First-principles data

We ran r2SCAN+rVV10 on a shorted capacitor of wurtzite Al0.67Sc0.33N (0001) between Pt(111) electrodes (8 cation planes thick, ordered alloy with zigzag chains of the rarer cation, fcc Pt strained to fit the film, abrupt single-domain model, polarized from bottom to top, with one added N atom in the bottom electrode, one per 55 Å², neutral cell, planes counted from the interface that the polarization points away from) (remark: not checked against measurements) and found that its out-of-plane polar shift between the cation and anion sublattices at cation layer 1 is 0.43 Å, its out-of-plane polar shift between the cation and anion sublattices at cation layer 2 is 0.51 Å, its out-of-plane polar shift between the cation and anion sublattices at cation layer 3 is 0.51 Å, its out-of-plane polar shift between the cation and anion sublattices at cation layer 4 is 0.51 Å, its out-of-plane polar shift between the cation and anion sublattices at cation layer 5 is 0.51 Å and its out-of-plane polar shift between the cation and anion sublattices at cation layer 6 is 0.51 Å. When a shorted Hf<sub>0.5</sub>Zr<sub>0.5</sub>O<sub>2</sub>-based FeCAP (Pca21 phase, (111) orientation) with Ir(111) electrodes (6 cation planes thick, ordered alloy, fcc Ir strained to fit the film, abrupt single-domain model, polarization counted from cubic fluorite, with 1/2 H added for each outermost cation at its top interface, polarized toward the top interface, planes counted from the interface that the polarization points away from) is calculated with r2SCAN+rVV10 (remark: not checked against measurements), the out-of-plane polar shift between the cation and anion sublattices at cation layer 1 is 0.12 Å, the out-of-plane polar shift between the cation and anion sublattices at cation layer 2 is 0.18 Å, the out-of-plane polar shift between the cation and anion sublattices at cation layer 3 is 0.17 Å, the out-of-plane polar shift between the cation and anion sublattices at cation layer 4 is 0.17 Å, the out-of-plane polar shift between the cation and anion sublattices at cation layer 5 is 0.17 Å and the out-of-plane polar shift between the cation and anion sublattices at cation layer 6 is 0.22 Å.